Relaxed structures from a DFT study of Rh(EtCp)(chd) adsorbed on Rh(211) precovered with 7.3 CO per nm²

They can include metastable forms and reference structures, such as a clean host or a free molecule. Learned potentials proposed many of the starting structures, and made any amorphous part.

A slab (C26H17O13Rh121), relaxed in rev-vdW-DF2 with the first 60 atoms held:
177
Lattice="13.4753 0 0 -2.6951 13.2031 0 0 0 30" pbc="T T F"
Rh 6.738 0 6
Rh -0.27 1.32 6
Rh 6.199 2.641 6
Rh -0.808 3.961 6
Rh 5.66 5.281 6
Rh -1.347 6.601 6
Rh 5.121 7.922 6
Rh -1.887 9.242 6
Rh 4.582 10.562 6
Rh -2.426 11.883 6
Rh 2.156 0.44 6.778
Rh 8.624 1.76 6.778
Rh 1.617 3.081 6.778
Rh 8.085 4.401 6.778
Rh 1.078 5.721 6.778
Rh 7.546 7.042 6.778
Rh 0.539 8.362 6.778
Rh 7.007 9.682 6.778
Rh 0 11.002 6.778
Rh 6.468 12.323 6.778
Rh 11.05 0.88 7.556
Rh 4.043 2.2 7.556
Rh 10.511 3.521 7.556
Rh 3.504 4.841 7.556
Rh 9.972 6.161 7.556
Rh 2.965 7.482 7.556
Rh 9.433 8.802 7.556
Rh 2.426 10.122 7.556
Rh 8.894 11.443 7.556
Rh 1.887 12.763 7.556
Rh 0 0 8.334
Rh 6.468 1.32 8.334
Rh -0.539 2.641 8.334
Rh 5.929 3.961 8.334
Rh -1.078 5.281 8.334
Rh 5.39 6.601 8.334
Rh -1.617 7.922 8.334
Rh 4.851 9.242 8.334
Rh -2.156 10.562 8.334
Rh 4.312 11.883 8.334
Rh 8.894 0.44 9.112
Rh 1.887 1.76 9.112
Rh 8.355 3.081 9.112
Rh 1.347 4.401 9.112
Rh 7.816 5.721 9.112
Rh 0.808 7.042 9.112
Rh 7.277 8.362 9.112
Rh 0.27 9.682 9.112
Rh 6.738 11.002 9.112
Rh -0.269 12.323 9.112
Rh 4.312 0.88 9.89
Rh 10.78 2.2 9.89
Rh 3.773 3.521 9.89
Rh 10.241 4.841 9.89
Rh 3.234 6.161 9.89
Rh 9.702 7.482 9.89
Rh 2.695 8.802 9.89
Rh 9.163 10.122 9.89
Rh 2.156 11.443 9.89
Rh 8.624 12.763 9.89
Rh 13.196 1.316 10.644
Rh 6.188 2.631 10.641
Rh 12.654 3.959 10.634
Rh 5.642 5.277 10.626
Rh 12.11 6.601 10.648
Rh 5.105 7.922 10.636
Rh 11.564 9.242 10.666
Rh 4.565 10.561 10.652
Rh 11.034 11.883 10.656
Rh 4.033 13.197 10.651
Rh 2.14 0.437 11.416
Rh 8.607 1.75 11.408
Rh 1.592 3.072 11.398
Rh 8.071 4.39 11.389
Rh 1.059 5.723 11.406
Rh 7.543 7.045 11.395
Rh 0.523 8.358 11.42
Rh 6.972 9.688 11.421
Rh -0.041 10.995 11.419
Rh 6.456 12.319 11.42
Rh 11.045 0.883 12.21
Rh 4.048 2.204 12.206
Rh 10.516 3.512 12.186
Rh 3.514 4.833 12.201
Rh 9.985 6.161 12.194
Rh 2.966 7.468 12.202
Rh 9.425 8.802 12.203
Rh 2.418 10.128 12.194
Rh 8.901 11.464 12.21
Rh 1.893 12.765 12.211
Rh 12.926 2.668 12.975
Rh 5.92 3.978 12.959
Rh 12.388 5.257 12.967
Rh 5.404 6.584 12.957
Rh 4.264 11.862 13.047
Rh 13.447 0.031 13.086
Rh 6.422 1.333 13.074
Rh 11.827 7.891 13.063
Rh 4.87 9.208 13.105
Rh 11.312 10.581 13.11
Rh 8.321 3.085 13.726
Rh 1.335 4.405 13.698
Rh 7.756 5.694 13.706
Rh 7.25 8.342 13.672
Rh 8.842 0.435 13.836
Rh 1.889 1.837 13.751
Rh 0.816 6.992 13.774
Rh 0.243 9.675 13.764
Rh 6.717 10.988 13.77
Rh -0.287 12.342 13.767
Rh 4.277 0.887 14.527
Rh 10.186 4.798 14.528
Rh 3.282 6.136 14.498
Rh 2.692 8.789 14.522
Rh 10.81 2.204 14.593
Rh 3.8 3.534 14.551
Rh 9.585 7.459 14.565
Rh 9.121 10.087 14.638
Rh 2.07 11.423 14.63
Rh 8.582 12.779 14.575
C 1.039 0.355 14.842
C -0.589 8.066 14.82
C 7.442 1.638 14.852
C 5.28 12.015 14.852
C 4.606 8.903 15.078
C 11.06 10.588 15.089
C 8.826 5.883 15.631
H -0.393 2.98 15.828
H 6.14 4.027 15.804
H -0.814 5.508 15.84
H 5.562 6.559 15.797
O 0.793 0.342 16.009
O 7.149 1.659 16.008
C 5.131 4.377 16.035
C 4.785 5.814 15.977
O -0.891 8.011 15.976
C 2.043 10.003 16.025
C 8.226 11.338 15.976
O 4.931 11.894 15.982
C 1.405 12.71 15.991
C 11.335 0.925 16.072
C 10.384 3.54 16.07
C 9.311 8.65 16.134
O 5.235 8.862 16.075
O -1.84 10.735 16.1
Rh 1.844 4.618 16.277
C 0.003 3.615 16.625
C -0.221 5.03 16.624
O 8.218 5.736 16.64
C 3.721 6.026 16.939
H 4.95 1.729 17.072
C 4.38 3.784 17.11
O 7.779 11.28 17.055
O 1.019 12.758 17.101
O 11.563 0.945 17.22
O 10.265 3.557 17.236
O 1.815 9.76 17.15
H 3.418 7.005 17.308
O 9.287 8.631 17.299
H 1.213 2.106 17.541
H 0.535 6.847 17.488
C 0.856 3.133 17.643
C 0.485 5.762 17.614
C 3.496 4.788 17.651
C 4.817 2.534 17.807
H 5.851 2.746 18.143
H 2.99 1.718 18.678
H 3.107 4.738 18.665
C 3.989 2.048 18.987
C 0.746 3.701 19.035
C 0.597 5.233 19.017
H 4.484 1.182 19.447
H -0.135 3.223 19.501
H 1.433 5.725 19.538
H 1.605 3.393 19.646
H -0.309 5.554 19.562
H 3.89 2.822 19.764

A slab (C26H17O13Rh121), relaxed in rev-vdW-DF2 with the first 60 atoms held:
177
Lattice="13.4753 0 0 -2.6951 13.2031 0 0 0 30" pbc="T T F"
Rh 6.738 0 6
Rh -0.27 1.32 6
Rh 6.199 2.641 6
Rh -0.808 3.961 6
Rh 5.66 5.281 6
Rh -1.347 6.601 6
Rh 5.121 7.922 6
Rh -1.887 9.242 6
Rh 4.582 10.562 6
Rh -2.426 11.883 6
Rh 2.156 0.44 6.778
Rh 8.624 1.76 6.778
Rh 1.617 3.081 6.778
Rh 8.085 4.401 6.778
Rh 1.078 5.721 6.778
Rh 7.546 7.042 6.778
Rh 0.539 8.362 6.778
Rh 7.007 9.682 6.778
Rh 0 11.002 6.778
Rh 6.468 12.323 6.778
Rh 11.05 0.88 7.556
Rh 4.043 2.2 7.556
Rh 10.511 3.521 7.556
Rh 3.504 4.841 7.556
Rh 9.972 6.161 7.556
Rh 2.965 7.482 7.556
Rh 9.433 8.802 7.556
Rh 2.426 10.122 7.556
Rh 8.894 11.443 7.556
Rh 1.887 12.763 7.556
Rh 0 0 8.334
Rh 6.468 1.32 8.334
Rh -0.539 2.641 8.334
Rh 5.929 3.961 8.334
Rh -1.078 5.281 8.334
Rh 5.39 6.601 8.334
Rh -1.617 7.922 8.334
Rh 4.851 9.242 8.334
Rh -2.156 10.562 8.334
Rh 4.312 11.883 8.334
Rh 8.894 0.44 9.112
Rh 1.887 1.76 9.112
Rh 8.355 3.081 9.112
Rh 1.347 4.401 9.112
Rh 7.816 5.721 9.112
Rh 0.808 7.042 9.112
Rh 7.277 8.362 9.112
Rh 0.27 9.682 9.112
Rh 6.738 11.002 9.112
Rh -0.269 12.323 9.112
Rh 4.312 0.88 9.89
Rh 10.78 2.2 9.89
Rh 3.773 3.521 9.89
Rh 10.241 4.841 9.89
Rh 3.234 6.161 9.89
Rh 9.702 7.482 9.89
Rh 2.695 8.802 9.89
Rh 9.163 10.122 9.89
Rh 2.156 11.443 9.89
Rh 8.624 12.763 9.89
Rh 6.192 2.631 10.649
Rh 12.661 3.957 10.638
Rh 5.646 5.272 10.637
Rh 12.114 6.601 10.649
Rh 5.115 7.928 10.643
Rh 4.579 10.565 10.648
Rh 4.037 13.198 10.638
Rh 13.193 1.31 10.656
Rh 11.58 9.244 10.651
Rh 11.042 11.888 10.656
Rh 2.137 0.441 11.428
Rh 8.608 1.742 11.418
Rh 1.599 3.062 11.405
Rh 8.082 4.377 11.439
Rh 1.055 5.724 11.417
Rh 7.538 7.039 11.397
Rh 0.523 8.354 11.426
Rh 6.991 9.685 11.419
Rh -0.035 10.997 11.42
Rh 6.446 12.32 11.428
Rh 11.051 0.877 12.216
Rh 4.049 2.212 12.226
Rh 10.507 3.507 12.191
Rh 3.509 4.841 12.208
Rh 9.981 6.162 12.182
Rh 2.972 7.482 12.197
Rh 9.434 8.811 12.189
Rh 2.416 10.113 12.191
Rh 8.887 11.452 12.213
Rh 1.872 12.759 12.191
Rh 6.447 1.297 12.986
Rh 12.925 2.665 12.982
Rh 5.915 3.962 12.981
Rh 12.389 5.261 12.975
Rh 5.395 6.581 12.955
Rh 11.277 10.565 12.963
Rh 4.271 11.882 12.973
Rh 13.448 0.018 13.12
Rh 11.816 7.901 13.059
Rh 4.815 9.227 13.092
Rh 1.33 4.396 13.691
Rh 7.753 5.714 13.715
Rh 7.237 8.353 13.729
Rh 8.839 0.392 13.799
Rh 1.914 1.814 13.763
Rh 8.269 3.02 13.797
Rh 0.792 7.026 13.792
Rh 0.199 9.698 13.85
Rh 6.678 10.998 13.859
Rh -0.304 12.312 13.856
Rh 4.382 0.873 14.503
Rh 10.188 4.809 14.504
Rh 3.25 6.177 14.475
Rh 9.605 7.485 14.528
Rh 2.661 8.802 14.498
Rh 10.818 2.22 14.593
Rh 3.792 3.565 14.606
Rh 9.215 10.117 14.589
Rh 2.222 11.442 14.578
Rh 8.639 12.758 14.599
C 1.079 0.329 14.903
C -0.655 8.109 14.864
C 5.866 9.382 14.89
C 6.165 12.287 15.339
C -0.337 10.96 15.359
C 7.938 2.42 15.518
C 8.849 5.922 15.62
H -0.409 3.068 15.83
H 6.128 4.298 15.766
H -0.878 5.592 15.852
H 5.411 6.818 15.867
C 2.657 12.922 15.851
C 5.11 4.59 16.024
C 4.692 6.01 16.017
O -1.014 7.974 15.994
O 5.593 9.18 16.033
C 2.646 10.087 16.023
C 9.433 11.495 16.021
O 0.801 0.443 16.057
C 11.301 0.975 16.084
C 10.541 3.642 16.064
C 9.47 8.744 16.083
Rh 1.793 4.749 16.249
O -0.613 10.899 16.497
O 5.898 12.265 16.482
O 7.77 2.158 16.631
C -0.027 3.712 16.625
C -0.271 5.122 16.627
O 8.265 5.783 16.645
O 3.176 13.061 16.893
C 4.347 3.895 17.019
C 3.621 6.128 16.989
H 5.519 2.131 17.066
O 9.801 11.571 17.125
O 11.429 0.989 17.246
O 10.516 3.699 17.235
O 9.468 8.686 17.249
O 2.719 9.986 17.189
H 3.157 1.269 17.355
H 3.275 7.079 17.391
H 1.186 2.214 17.545
H 0.46 6.95 17.486
C 0.823 3.237 17.644
C 3.427 4.849 17.621
C 0.434 5.865 17.611
C 4.804 2.65 17.709
C 3.744 1.669 18.198
H 5.397 3.001 18.58
H 3.062 4.727 18.639
H 4.228 0.821 18.698
H 3.053 2.129 18.917
C 0.724 3.81 19.032
C 0.577 5.341 19.012
H -0.154 3.333 19.505
H 1.427 5.833 19.511
H 1.586 3.502 19.643
H -0.316 5.665 19.577

A slab (C26H17O13Rh121), relaxed in rev-vdW-DF2 with the first 60 atoms held:
177
Lattice="13.4753 0 0 -2.6951 13.2031 0 0 0 30" pbc="T T F"
Rh 6.738 0 6
Rh -0.27 1.32 6
Rh 6.199 2.641 6
Rh -0.808 3.961 6
Rh 5.66 5.281 6
Rh -1.347 6.601 6
Rh 5.121 7.922 6
Rh -1.887 9.242 6
Rh 4.582 10.562 6
Rh -2.426 11.883 6
Rh 2.156 0.44 6.778
Rh 8.624 1.76 6.778
Rh 1.617 3.081 6.778
Rh 8.085 4.401 6.778
Rh 1.078 5.721 6.778
Rh 7.546 7.042 6.778
Rh 0.539 8.362 6.778
Rh 7.007 9.682 6.778
Rh 0 11.002 6.778
Rh 6.468 12.323 6.778
Rh 11.05 0.88 7.556
Rh 4.043 2.2 7.556
Rh 10.511 3.521 7.556
Rh 3.504 4.841 7.556
Rh 9.972 6.161 7.556
Rh 2.965 7.482 7.556
Rh 9.433 8.802 7.556
Rh 2.426 10.122 7.556
Rh 8.894 11.443 7.556
Rh 1.887 12.763 7.556
Rh 0 0 8.334
Rh 6.468 1.32 8.334
Rh -0.539 2.641 8.334
Rh 5.929 3.961 8.334
Rh -1.078 5.281 8.334
Rh 5.39 6.601 8.334
Rh -1.617 7.922 8.334
Rh 4.851 9.242 8.334
Rh -2.156 10.562 8.334
Rh 4.312 11.883 8.334
Rh 8.894 0.44 9.112
Rh 1.887 1.76 9.112
Rh 8.355 3.081 9.112
Rh 1.347 4.401 9.112
Rh 7.816 5.721 9.112
Rh 0.808 7.042 9.112
Rh 7.277 8.362 9.112
Rh 0.27 9.682 9.112
Rh 6.738 11.002 9.112
Rh -0.269 12.323 9.112
Rh 4.312 0.88 9.89
Rh 10.78 2.2 9.89
Rh 3.773 3.521 9.89
Rh 10.241 4.841 9.89
Rh 3.234 6.161 9.89
Rh 9.702 7.482 9.89
Rh 2.695 8.802 9.89
Rh 9.163 10.122 9.89
Rh 2.156 11.443 9.89
Rh 8.624 12.763 9.89
Rh 13.196 1.313 10.642
Rh 6.188 2.637 10.647
Rh 12.654 3.957 10.633
Rh 5.641 5.278 10.634
Rh 5.115 7.924 10.643
Rh 11.042 11.883 10.647
Rh 12.107 6.602 10.651
Rh 11.579 9.238 10.651
Rh 4.577 10.564 10.656
Rh 4.035 13.199 10.658
Rh 2.139 0.442 11.424
Rh 8.606 1.755 11.413
Rh 1.594 3.063 11.405
Rh 8.073 4.391 11.387
Rh 1.052 5.715 11.405
Rh 7.532 7.04 11.407
Rh 0.523 8.353 11.41
Rh 6.987 9.688 11.427
Rh -0.03 11 11.396
Rh 6.447 12.314 11.426
Rh 11.039 0.874 12.2
Rh 4.043 2.209 12.222
Rh 10.516 3.517 12.191
Rh 3.507 4.83 12.2
Rh 9.974 6.164 12.204
Rh 2.974 7.476 12.194
Rh 9.428 8.807 12.204
Rh 2.433 10.123 12.193
Rh 8.887 11.448 12.205
Rh 1.893 12.768 12.21
Rh 12.924 2.656 12.966
Rh 5.921 3.989 12.967
Rh 12.396 5.252 12.964
Rh 5.362 6.57 12.961
Rh 11.311 10.566 12.968
Rh 6.418 1.347 13.08
Rh 11.831 7.909 13.095
Rh 4.819 9.202 13.075
Rh 4.262 11.877 13.062
Rh 10.739 13.199 13.083
Rh 8.335 3.131 13.733
Rh 1.324 4.378 13.702
Rh 0.23 9.7 13.742
Rh 8.842 0.45 13.828
Rh 1.869 1.792 13.777
Rh 7.765 5.714 13.75
Rh 0.805 7.002 13.753
Rh 7.237 8.316 13.818
Rh -0.303 12.294 13.761
Rh 6.684 10.974 13.853
Rh 4.261 0.861 14.531
Rh 3.192 6.125 14.472
Rh 2.638 8.797 14.482
Rh 10.799 2.197 14.559
Rh 3.795 3.539 14.562
Rh 10.247 4.863 14.567
Rh 9.69 7.491 14.621
Rh 9.213 10.139 14.552
Rh 2.089 11.396 14.62
Rh 8.588 12.783 14.576
C 1.026 0.225 14.844
C 7.416 1.686 14.842
C -0.528 8.128 14.846
C 5.819 9.296 14.907
C 5.288 12.1 14.903
C 7.652 6.997 15.358
H -0.376 2.884 15.723
H 6.049 4.302 15.801
H -0.777 5.403 15.764
H 5.193 6.791 15.944
O 0.776 0.148 16.008
O 7.136 1.709 15.998
C 10.033 3.436 15.968
O -0.707 8.1 16.026
C 9.949 9.016 16.02
O 5.442 9.204 16.03
C 8.476 11.347 15.998
O 4.915 12.045 16.027
C 1.443 12.68 15.997
C 11.312 0.95 16.062
C 5.017 4.542 16.076
C 4.524 5.943 16.084
C 10.336 6.186 16.069
C 2.406 10.016 16.057
Rh 1.833 4.551 16.3
O 7.362 6.846 16.498
C -0.014 3.498 16.553
C -0.241 4.912 16.577
H 4.952 1.793 16.988
O 9.616 3.347 17.062
C 4.35 3.836 17.142
C 3.485 6.007 17.095
O 10.294 9.106 17.129
O 8.105 11.246 17.104
O 1.079 12.716 17.115
O 11.527 1.002 17.212
O 10.549 6.218 17.218
O 2.398 9.849 17.217
H 1.187 1.975 17.466
H 0.43 6.712 17.532
H 3.085 6.942 17.486
C 0.81 2.994 17.584
C 0.399 5.622 17.622
C 4.852 2.57 17.76
C 3.412 4.737 17.761
H 5.9 2.777 18.053
H 3.062 1.726 18.676
H 3.014 4.583 18.76
C 4.079 2.032 18.955
C 0.654 3.521 18.988
C 0.456 5.048 19.01
H 4.585 1.141 19.348
H -0.221 3.001 19.42
H -0.489 5.323 19.513
H 1.509 3.22 19.608
H 1.247 5.546 19.592
H 4.02 2.768 19.771

A slab (C26H17O13Rh121), relaxed in rev-vdW-DF2 with the first 60 atoms held:
177
Lattice="13.4753 0 0 -2.6951 13.2031 0 0 0 30" pbc="T T F"
Rh 6.738 0 6
Rh -0.27 1.32 6
Rh 6.199 2.641 6
Rh -0.808 3.961 6
Rh 5.66 5.281 6
Rh -1.347 6.601 6
Rh 5.121 7.922 6
Rh -1.887 9.242 6
Rh 4.582 10.562 6
Rh -2.426 11.883 6
Rh 2.156 0.44 6.778
Rh 8.624 1.76 6.778
Rh 1.617 3.081 6.778
Rh 8.085 4.401 6.778
Rh 1.078 5.721 6.778
Rh 7.546 7.042 6.778
Rh 0.539 8.362 6.778
Rh 7.007 9.682 6.778
Rh 0 11.002 6.778
Rh 6.468 12.323 6.778
Rh 11.05 0.88 7.556
Rh 4.043 2.2 7.556
Rh 10.511 3.521 7.556
Rh 3.504 4.841 7.556
Rh 9.972 6.161 7.556
Rh 2.965 7.482 7.556
Rh 9.433 8.802 7.556
Rh 2.426 10.122 7.556
Rh 8.894 11.443 7.556
Rh 1.887 12.763 7.556
Rh 0 0 8.334
Rh 6.468 1.32 8.334
Rh -0.539 2.641 8.334
Rh 5.929 3.961 8.334
Rh -1.078 5.281 8.334
Rh 5.39 6.601 8.334
Rh -1.617 7.922 8.334
Rh 4.851 9.242 8.334
Rh -2.156 10.562 8.334
Rh 4.312 11.883 8.334
Rh 8.894 0.44 9.112
Rh 1.887 1.76 9.112
Rh 8.355 3.081 9.112
Rh 1.347 4.401 9.112
Rh 7.816 5.721 9.112
Rh 0.808 7.042 9.112
Rh 7.277 8.362 9.112
Rh 0.27 9.682 9.112
Rh 6.738 11.002 9.112
Rh -0.269 12.323 9.112
Rh 4.312 0.88 9.89
Rh 10.78 2.2 9.89
Rh 3.773 3.521 9.89
Rh 10.241 4.841 9.89
Rh 3.234 6.161 9.89
Rh 9.702 7.482 9.89
Rh 2.695 8.802 9.89
Rh 9.163 10.122 9.89
Rh 2.156 11.443 9.89
Rh 8.624 12.763 9.89
Rh 12.659 3.956 10.637
Rh 5.641 5.276 10.632
Rh 12.113 6.601 10.647
Rh 5.112 7.931 10.643
Rh 4.578 10.568 10.647
Rh 13.197 1.309 10.654
Rh 6.188 2.627 10.654
Rh 11.581 9.246 10.65
Rh 11.042 11.888 10.657
Rh 4.036 13.2 10.65
Rh 2.138 0.441 11.43
Rh 8.611 1.749 11.417
Rh 1.601 3.063 11.403
Rh 8.071 4.391 11.393
Rh 1.058 5.725 11.413
Rh 7.535 7.046 11.393
Rh 0.524 8.354 11.426
Rh 6.989 9.689 11.421
Rh -0.036 10.998 11.421
Rh 6.439 12.318 11.426
Rh 11.046 0.875 12.219
Rh 4.057 2.206 12.235
Rh 10.519 3.51 12.184
Rh 3.511 4.835 12.209
Rh 9.981 6.162 12.181
Rh 2.97 7.477 12.198
Rh 9.43 8.812 12.186
Rh 2.415 10.114 12.187
Rh 8.882 11.454 12.214
Rh 1.876 12.764 12.206
Rh 12.93 2.664 12.979
Rh 5.919 3.977 12.975
Rh 12.39 5.259 12.97
Rh 5.392 6.583 12.957
Rh 11.273 10.563 12.962
Rh 4.266 11.87 12.966
Rh 13.441 0.018 13.119
Rh 6.434 1.321 13.112
Rh 11.813 7.9 13.053
Rh 4.813 9.226 13.09
Rh 8.331 3.082 13.711
Rh 1.327 4.396 13.686
Rh 7.755 5.712 13.708
Rh 7.237 8.354 13.726
Rh 1.905 1.81 13.766
Rh 0.789 7.022 13.791
Rh 0.196 9.695 13.848
Rh 8.842 0.405 13.862
Rh 6.673 11 13.873
Rh -0.321 12.305 13.858
Rh 4.319 0.851 14.536
Rh 10.176 4.813 14.523
Rh 3.247 6.165 14.484
Rh 9.606 7.489 14.521
Rh 2.657 8.795 14.488
Rh 10.816 2.216 14.588
Rh 3.784 3.557 14.6
Rh 9.21 10.116 14.593
Rh 2.212 11.426 14.587
Rh 8.637 12.757 14.6
C 1.069 0.33 14.91
C 7.499 1.621 14.886
C -0.66 8.104 14.856
C 5.856 9.363 14.888
C -0.381 10.945 15.352
C 6.121 12.242 15.371
C 8.816 5.934 15.612
H 6.113 4.181 15.833
H -0.921 5.57 15.812
H 5.469 6.737 15.823
H -0.473 3.046 15.862
O 7.255 1.754 16.045
C 4.726 5.956 15.995
O -1.03 7.971 15.983
O 5.585 9.148 16.028
C 2.636 10.059 16.024
C 9.408 11.489 16.033
C 2.376 12.842 15.979
O 0.79 0.441 16.064
C 11.297 0.971 16.081
C 10.327 3.55 16.058
C 5.099 4.524 16.053
C 9.489 8.743 16.081
Rh 1.745 4.719 16.246
O -0.668 10.88 16.486
O 5.814 12.187 16.501
C -0.086 3.707 16.641
C -0.319 5.118 16.604
O 8.225 5.822 16.635
C 3.634 6.141 16.928
C 4.307 3.896 17.071
O 9.757 11.565 17.142
O 2.698 12.94 17.101
O 11.439 0.994 17.241
H 5.439 2.106 17.216
O 10.167 3.56 17.219
O 9.508 8.68 17.246
O 2.707 9.933 17.189
H 3.31 7.113 17.299
H 0.439 6.962 17.412
H 3.067 1.315 17.633
H 1.121 2.23 17.609
C 3.388 4.888 17.604
C 0.394 5.881 17.568
C 0.763 3.258 17.676
C 4.746 2.686 17.831
C 3.673 1.78 18.424
H 3.012 4.824 18.623
H 5.367 3.093 18.657
H 4.148 0.971 18.993
C 0.654 3.869 19.049
C 0.516 5.399 18.985
H 3.007 2.319 19.109
H -0.23 3.409 19.528
H -0.382 5.746 19.528
H 1.362 5.9 19.481
H 1.508 3.575 19.674

A slab (C26H17O13Rh121), relaxed in rev-vdW-DF2 with the first 60 atoms held:
177
Lattice="13.4753 0 0 -2.6951 13.2031 0 0 0 30" pbc="T T F"
Rh 6.738 0 6
Rh -0.27 1.32 6
Rh 6.199 2.641 6
Rh -0.808 3.961 6
Rh 5.66 5.281 6
Rh -1.347 6.601 6
Rh 5.121 7.922 6
Rh -1.887 9.242 6
Rh 4.582 10.562 6
Rh -2.426 11.883 6
Rh 2.156 0.44 6.778
Rh 8.624 1.76 6.778
Rh 1.617 3.081 6.778
Rh 8.085 4.401 6.778
Rh 1.078 5.721 6.778
Rh 7.546 7.042 6.778
Rh 0.539 8.362 6.778
Rh 7.007 9.682 6.778
Rh 0 11.002 6.778
Rh 6.468 12.323 6.778
Rh 11.05 0.88 7.556
Rh 4.043 2.2 7.556
Rh 10.511 3.521 7.556
Rh 3.504 4.841 7.556
Rh 9.972 6.161 7.556
Rh 2.965 7.482 7.556
Rh 9.433 8.802 7.556
Rh 2.426 10.122 7.556
Rh 8.894 11.443 7.556
Rh 1.887 12.763 7.556
Rh 0 0 8.334
Rh 6.468 1.32 8.334
Rh -0.539 2.641 8.334
Rh 5.929 3.961 8.334
Rh -1.078 5.281 8.334
Rh 5.39 6.601 8.334
Rh -1.617 7.922 8.334
Rh 4.851 9.242 8.334
Rh -2.156 10.562 8.334
Rh 4.312 11.883 8.334
Rh 8.894 0.44 9.112
Rh 1.887 1.76 9.112
Rh 8.355 3.081 9.112
Rh 1.347 4.401 9.112
Rh 7.816 5.721 9.112
Rh 0.808 7.042 9.112
Rh 7.277 8.362 9.112
Rh 0.27 9.682 9.112
Rh 6.738 11.002 9.112
Rh -0.269 12.323 9.112
Rh 4.312 0.88 9.89
Rh 10.78 2.2 9.89
Rh 3.773 3.521 9.89
Rh 10.241 4.841 9.89
Rh 3.234 6.161 9.89
Rh 9.702 7.482 9.89
Rh 2.695 8.802 9.89
Rh 9.163 10.122 9.89
Rh 2.156 11.443 9.89
Rh 8.624 12.763 9.89
Rh 6.184 2.638 10.648
Rh 12.654 3.959 10.633
Rh 5.636 5.277 10.638
Rh 5.107 7.92 10.638
Rh 4.569 10.562 10.636
Rh 13.193 1.313 10.65
Rh 12.106 6.601 10.655
Rh 11.569 9.239 10.661
Rh 11.031 11.88 10.661
Rh 4.025 13.201 10.65
Rh 2.139 0.433 11.417
Rh 8.604 1.757 11.421
Rh 1.59 3.073 11.404
Rh 8.064 4.394 11.404
Rh 1.053 5.721 11.403
Rh 7.526 7.033 11.407
Rh 0.519 8.359 11.421
Rh 6.99 9.68 11.418
Rh -0.029 10.994 11.405
Rh 6.447 12.322 11.411
Rh 11.053 0.884 12.201
Rh 4.048 2.193 12.204
Rh 10.517 3.521 12.182
Rh 3.498 4.837 12.175
Rh 9.977 6.165 12.208
Rh 2.97 7.487 12.201
Rh 9.433 8.797 12.208
Rh 2.424 10.127 12.183
Rh 8.9 11.446 12.204
Rh 1.884 12.773 12.211
Rh -0.539 2.663 12.981
Rh 5.923 3.982 12.978
Rh -1.072 5.262 12.978
Rh 5.386 6.606 12.989
Rh 4.856 9.239 12.992
Rh 11.301 10.557 12.988
Rh 4.304 11.864 12.976
Rh 6.43 1.33 13.102
Rh 11.817 7.916 13.112
Rh 10.737 13.193 13.093
Rh 1.335 4.406 13.692
Rh 7.769 5.705 13.694
Rh 7.216 8.322 13.686
Rh 6.662 10.999 13.738
Rh 8.845 0.433 13.756
Rh 1.849 1.79 13.755
Rh 8.342 3.121 13.759
Rh 0.798 7.004 13.761
Rh 0.258 9.704 13.767
Rh -0.297 12.287 13.767
Rh 3.776 3.542 14.536
Rh 10.269 4.848 14.544
Rh 3.261 6.149 14.549
Rh 2.747 8.824 14.543
Rh 4.272 0.864 14.595
Rh 10.843 2.228 14.556
Rh 9.595 7.447 14.61
Rh 9.061 10.069 14.556
Rh 2.194 11.444 14.567
Rh 8.525 12.781 14.55
C 1.019 0.235 14.838
C -0.557 8.106 14.848
C 7.5 1.561 14.86
C 11.502 3.727 15.722
C 7.769 11.242 15.672
C 4.353 4.998 15.821
C 3.319 10.278 15.812
O 0.797 0.231 16.011
O 7.253 1.528 16.023
C 3.713 2.189 16.029
C 2.904 7.466 16.022
O -0.799 8.041 16.018
C 11.129 0.901 16.066
C 10.012 6.121 16.081
C 9.124 8.767 16.073
C 2.036 12.783 16.078
O 12.247 3.906 16.608
O 7.192 11.149 16.701
O 5.006 5.119 16.784
H 11.339 9.945 16.754
O 3.973 10.402 16.775
O 11.17 0.919 17.236
O 3.409 2.187 17.16
O 2.784 7.451 17.191
O 8.916 8.743 17.23
H 0.251 10.41 17.19
H 10.092 12.094 17.222
O 2.129 12.765 17.246
O 10.064 6.07 17.252
C -1.891 10.629 17.568
C -0.521 10.867 17.815
C 10.479 11.512 18.079
H -1.125 7.027 18.429
H 9.631 10.885 18.4
H 0.35 0.264 18.796
C -0.177 11.543 19.033
H 1.4 7.146 19.097
C -2.535 12.457 19.206
H 0.864 11.614 19.35
C -1.251 7.554 19.372
H 2.048 9.539 19.354
H 10 7.795 19.496
Rh -1.321 9.783 19.508
C -1.253 11.97 19.845
C 10.98 7.961 19.938
H 10.151 12.566 19.961
C 1.263 7.64 20.067
H 3.26 8.491 20.11
C -0.185 7.965 20.243
C 2.218 8.831 20.177
H 1.526 6.891 20.837
H -1.017 12.337 20.846
H 2.095 9.371 21.129
C 11.263 8.65 21.167
C -0.793 8.665 21.345
H 10.529 9.084 21.841
H -0.262 9.11 22.183
